Within r²SCAN+rVV10, the reaction Y-O-H* + Zr(NMe2)4 → Y-O-Zr(NMe2)3* + HNMe2 (next cycle's ligand exchange; following O-H* + YCp3 → O-Y(C5H5)2* + CpH and then O-Y(C5H5)2* + H2O → O-Y(C5H5)(OH)* + CpH and then O-Y(C5H5)(OH)* + H2O → O-Y(OH)2* + CpH; the grafted Y is bonded to three O and one OH of the surface) on (101) face of α-cristobalite (SiO₂) bearing 4.9 single silanols (≡Si–OH) per square nanometre (1.63 nm² cell) (remark: a surface group had already gained or lost an atom, unlike in the equation; the starting fragment isn't quite the equation's) is found to have a highest occupied level of the slab relative to the vacuum level after the reaction and removal of any gaseous product of -4.94 eV, a vacuum-aligned lowest empty level of the slab after reaction and purge of any gaseous product of -0.96 eV and a shift in the cell's dipole toward the vacuum after the step and purge of any gaseous product, referenced to the pre-step surface of 0.27 e Å.